We ran r2SCAN on orthorhombic PtMgCa in No. 62 and found that its absolute value of the nuclear quadrupole coupling constant of magnesium is 1.79 MHz and its highest nuclear quadrupole resonance frequency of magnesium is 0.534 MHz.

When tetragonal ZnZrGe in No. 129 is calculated with r2SCAN, the absolute value of the nuclear quadrupole coupling constant of zinc is 6.19 MHz, the highest nuclear quadrupole resonance frequency of zinc is 1.86 MHz, the germanium electric field gradient (Vzz) is 7.84 ×10²¹ V/m², the quadrupole asymmetry parameter for germanium is 0.00, the absolute value of the nuclear quadrupole coupling constant of germanium is 37.2 MHz and the highest nuclear quadrupole resonance frequency of germanium is 6.19 MHz.